{"compound": "Al2O3", "space_group": "R-3c", "system": "corundum-type structure, in tension along [10-10], other stresses relaxed", "method": "HSE06 on r2SCAN geometries", "remark": "on a coarse k-mesh that may miss the band edges", "band gap at the r2SCAN maximum stress [eV]": 6.76}
{"compound": "gas-phase DEA reaction GeHI + e⁻ → GeI⁻ + H", "method": "PBE0-D3(BJ)//ωB97X-D3(BJ)", "remark": "not checked against measurements", "thermodynamic energy threshold E_thr at 0 K [eV]": 1.11}
{"compound": "cubic Pt", "space_group": "Fm-3m", "system": "calcium on the platinum sublattice at the γ_us configuration for (111) slip by 1/6[11-2]", "method": "RPBE on r2SCAN geometries", "remark": "not checked against measurements", "segregation energy at the site closest to the fault plane (negative = bound) [eV]": -0.211}
{"compound": "gas-phase reaction GaH2Br → GaHBr + H", "method": "ωB97M(2)//PBE0-D3(BJ)", "remark": "not checked against measurements", "bond dissociation energy at 298 K (as an enthalpy) [kJ mol⁻¹]": 327.6}
{"compound": "H/GaN(000-1)", "system": "neutral Si atom on Ga's site, 3/4 ML H, 1.05 nm² supercell", "method": "r2SCAN+rVV10", "remark": "its electronic state is in doubt; the polar slab has an unscreened field", "Bader charge of the Si atom (in the second atomic layer) [e]": 3.15}
{"compound": "an isolated pair of neutral Mn and Ir atoms", "system": "lowest electronic state found", "method": "scalar-relativistic r2SCAN", "highest occupied molecular orbital energy at a separation of 0.3 Å [eV]": -5.98, "highest occupied molecular orbital energy at a separation of 0.35 Å [eV]": -6.20, "highest occupied molecular orbital energy at a separation of 0.4 Å [eV]": -4.34, "highest occupied molecular orbital energy at a separation of 0.45 Å [eV]": -3.98, "highest occupied molecular orbital energy at a separation of 0.5 Å [eV]": -3.90, "highest occupied molecular orbital energy at a separation of 0.6 Å [eV]": -4.21}
{"compound": "V_O defect in the interface region of a-Al2O3 on a-SiO2", "system": "at a depth of 4.4 Å in amorphous Al2O3 from interface 1, 3-fold coordinated by Al", "method": "HSE06", "remark": "one site in one model; one charge is only metastable; the glass itself may hold the carrier; this method missed its lab check; includes rebonding", "unrelaxed trap level (-1 → 0, initial-state geometry) above the valence band top of amorphous Al2O3 [eV]": 4.04, "E_relax after vertical transition (-1 → 0) [eV]": 1.41, "total mass-weighted displacement, 0/-1 [amu^½ Å]": 3.7}
{"compound": "amorphous In-Zn oxide (In:Zn = 5:1)", "system": "O atom (bonded to 4 In; to 3 In without the defect; 2.35 Å from the defect) at interstitial H (charge -1; as H on metal; nearest metals In at 1.9 Å, In at 1.9 Å, In at 2.1 Å, In at 3.0 Å and In at 3.2 Å)", "method": "LAK on r2SCAN geometries", "remark": "such values missed their lab check; a learned potential made the glass; usually not the lowest form at this charge", "¹⁷O NMR quadrupolar coupling parameter C_Q [MHz]": 0.91}